Computed values

compound, space group, case, theory, remark, result
ordered BaTe0.25Se0.75, Pmmm, holes, HSE06+SOC, -, thermoelectric power (TEP) at 600 K with doping of 1e+18 per cubic centimetre 616 μV K⁻¹; thermoelectric power (TEP) at 600 K with doping of 1e+19 per cubic centimetre 420 μV K⁻¹; thermoelectric power (TEP) at 600 K with doping of 1e+20 per cubic centimetre 238 μV K⁻¹; thermoelectric power (TEP) at 600 K with doping of 1e+21 per cubic centimetre 94 μV K⁻¹
GaGeO3, P-31m, -, r2SCAN, -, frequency-pressure slope of the highest phonon mode 5.7 cm-1/GPa; Grueneisen coefficient of the highest-lying vibrational mode 0.95; γ_min for phonon modes with ω ≥ 50 cm-1 -0.37; B0 133 GPa
AgInSnTe4, I-4, -, r2SCAN and r2SCAN+rVV10, -, wavenumber of the highest-lying longitudinal polar phonon 195 cm^-1
Y2Cu2O5, C2/m, -, HSE06, -, high-frequency relative permittivity 4.68; refractive index n 2.16; n_max − n_min 0.431; optical reflectivity at photon energies below Eg 0.135; clamped-ion polarisability 14.4 Å³ per formula unit
BeGeP2, I-42d, absolute temperature 600 K, r2SCAN, -, 50% quantile of the κL-weighted phonon frequency distribution for a 100 nm grain size 103 cm^-1; 90% quantile of the κL-weighted phonon frequency distribution for a 100 nm grain size 249 cm^-1
alpha-GdB3O6, -, absolute temperature 600 K, r2SCAN, -, third-order anharmonic force in classically sampled thermal configurations as a percent of the harmonic force 17; Γ_4ph as a percentage of Γ_total for heat-carrying phonons 20; percent of lattice heat conduction due to interband phonon tunneling 29
CdBeSe2, I-42d, electrons, r2SCAN+SOC, -, (PF/τ)_max (300 K) 1.7 ×10¹⁰ W/(m K² s); (PF/τ)_max (600 K) 4.7 ×10¹⁰ W/(m K² s); (PF/τ)_max (900 K) 8.3 ×10¹⁰ W/(m K² s)
NiAs-type ScTe, -, -, r2SCAN+rVV10, -, phonon free energy at 50 K 27 meV/atom; phonon free energy at 100 K 22 meV/atom; phonon free energy at 200 K 1 meV/atom; phonon free energy at 298 K -32 meV/atom; phonon free energy at 600 K -176 meV/atom; phonon free energy at 1000 K -426 meV/atom
CsNb(PO4)2, C2/m, holes, HSE06+SOC, "The holes are so heavy that they may hop rather than move in bands, which the calculation assumes", thermoelectric power (TEP) at 600 K with doping of 1e+18 per cubic centimetre 779 μV K⁻¹; thermoelectric power (TEP) at 600 K with doping of 1e+19 per cubic centimetre 580 μV K⁻¹; thermoelectric power (TEP) at 600 K with doping of 1e+20 per cubic centimetre 382 μV K⁻¹; thermoelectric power (TEP) at 600 K with doping of 1e+21 per cubic centimetre 188 μV K⁻¹
Cd2SnGeAs4, I-4, holes, r2SCAN+SOC, "The undoped crystal's own electrons and holes change the coefficient by 10 μV/K or more up to 10¹⁸ per cm³ at 300 K, up to 10¹⁹ at 600 K and up to 10²⁰ at 900 K, and the second set's often at heavier doping and lower temperature too. Those values, of which some even have their sign reversed, hang on the gap, and on giving electrons and holes the same relaxation time. r2SCAN usually makes a gap too narrow. HSE06 gives these bands a gap of 0.39 eV", thermoelectric power (TEP) at 900 K with doping of 1e+18 per cubic centimetre -51 μV K⁻¹; thermoelectric power (TEP) at 900 K with doping of 1e+19 per cubic centimetre 96 μV K⁻¹; thermoelectric power (TEP) at 900 K with doping of 1e+20 per cubic centimetre 233 μV K⁻¹; thermoelectric power (TEP) at 900 K with doping of 1e+21 per cubic centimetre 108 μV K⁻¹
Cu2O, Imma, -, r2SCAN+SOC, "The undoped crystal's own electrons and holes change the coefficient by 10 μV/K or more up to 10²⁰ per cm³ at 300 K, up to 10²¹ at 600 K and up to 10²¹ at 900 K, and the second set's often at heavier doping and lower temperature too. Those values, of which some even have their sign reversed, hang on the overlap, and on giving electrons and holes the same relaxation time. r2SCAN can close a real gap. HSE06 gives these bands a gap of 0.80 eV", Seebeck coefficient S of the undoped material at 300 K -60 μV K⁻¹; Seebeck coefficient S of the undoped material at 600 K -63 μV K⁻¹; Seebeck coefficient S of the undoped material at 900 K -65 μV K⁻¹
NH4V(NH3)O(PO4), P21, -, r2SCAN+U+rVV10 and HSE06, signs depend on the cell's orientation, d14 7.0 pC/N; d16 -7.6 pC/N; d21 -3.9 pC/N; d22 -0.2 pC/N; d23 0.2 pC/N; d25 0.5 pC/N